Computed values

According to HSE06 hybrid DFT, a dangling bond of As3≡Ga• type near the In₀.₅Ga₀.₅As(110)/Al₂O₃ interface (1.2 Å into the In0.5Ga0.5As from interface 1, the upper (110) face of In0.5Ga0.5As against Al2O3, total charge +1, reaction: Ga-H → bare Ga + H in a nearby bond) (remark: one path at one site in one model; the bonds that change differ from those named; not checked against measurements) has a transition-state total energy relative to the neutral passivated site plus a hole at the In₀.₅Ga₀.₅As valence-band edge of 1.10 eV and a final-state energy relative to the neutral passivated site and a hole at the In₀.₅Ga₀.₅As valence-band maximum of 0.81 eV.